DFT results

Crystal, Symmetry, Case, Theory, Remark, Result
wurtzite aluminum nitride, P6_3mc, "substitutional Ir on the Al site (Ir_Al), charge state 0, S = 1, approximately C_3v symmetry", DD-PBE0 on HSE06 geometries, -, total net spin on aluminum atoms 0.15 electrons; total net spin on iridium atoms 1.22 electrons; total net spin on nitrogen atoms 0.63 electrons
amorphous SiO2 slab with 2.1 –OSiMe3/nm² and 2.1 OH/nm² on its surface, -, "O atom (in C3H6O2; bonded to C, and to Si of the surface) of reacted EtCOOH (turned into C4H9O2 (with CH3 from the slab, on Si)), adsorbate coverage of 0.69 per nm²", r2SCAN+rVV10, "one small patch, and a learned potential made the glass; the surface is metastable, as it has a lower form; other products may be lower", d(O–C) 1.42 Å; O–Si(surf) bond length 1.64 Å; z − z(top heavy atom of the adsorbate-free surface) -0.2 Å
amorphous Ga2O3, -, "Ga atom (bonded to 4 O at 1.81 to 1.87 Å), defect-free, quenched sample 7", HSE06 on r2SCAN geometries, such values missed their lab check; a learned potential made the glass, ⁷¹Ga C_Q 9.9 MHz
reaction TiCpCl3(g) + 5 Al(C2H5)3(g) → Al3Ti(s) + AlCp(g) + AlCl3(g) + 15 C2H4(g) + 15/2 H2(g), -, -, r2SCAN+rVV10//rev-vdW-DF2, "this method missed its lab check, putting depositions too far uphill", "reaction energy (electronic) 16.12 eV; thermodynamic driving force as ΔG of reaction at 200 °C, each gas at 1 bar 2.66 eV; thermodynamic driving force as ΔG of reaction at 300 °C, each gas at 1 bar 0.31 eV; thermodynamic driving force as ΔG of reaction at 400 °C, each gas at 1 bar -2.01 eV"